Calculated properties

Task: estimate the rev-vdW-DF2 result for transfer of a (CH3)3CN ligand from adsorbed Mo((CH3)3CN)2(N(CH3)2)2 to the Mo(110) surface, giving Mo((CH3)3CN)(N(CH3)2)2* + (CH3)3CN*, with 24.0 B atoms per nm² already adsorbed (supercell area of 1.75 nm²) (remark: this method missed its lab check on clean surfaces' barriers; the saddle has no imaginary mode on a rigid slab; the surface itself rearranges; the search may have missed a lower arrangement of the layer; DFT didn't follow the whole path).
Answer: transition-state energy relative to the adsorbed reactant 1.28 eV